Crystal  System  Method  Remark  Result
amorphous Ta2O5 with 4.7×10¹⁴ OH/cm²  reaction O-H* + Ru(tmm)(CO)3 → O-Ru(CO)3(tmm·H)* (Ru(tmm)(CO)3 = tricarbonyl(trimethylenemethane)ruthenium) at a full inhibitor layer of aniline (bound by aniline + OH* → C6H6N* + H2O; 3.9 per nm²), less one molecule per cell,, at a gas pressure of 10 Pa, in a 1.27 nm² simulation cell  transition-state theory on optB88-vdW//r²SCAN+rVV10  not checked against measurements; one patch of a glass that a learned potential made; the slab has a lower form; with estimated vibrations  Arrhenius activation energy referenced to the adsorbed state at 250 °C 1.10 eV; log10 of the surface reaction rate constant relative to the adsorbed state, k in s⁻¹, T = 250 °C 1.7; decadic logarithm of the reverse reaction rate constant, k in s⁻¹, at 250 °C 2.7; log₁₀ of the forward reaction rate per surface site (s⁻¹) at 250 °C, back reaction ignored -5.4
electron-induced heterolytic cleavage SiFClBrI → SiFClI⁺ + Br⁻ in the gas phase  -  CCSD(T)//ωB97X-D3(BJ)  not checked against measurements  thermochemical onset at 0 K 8.42 eV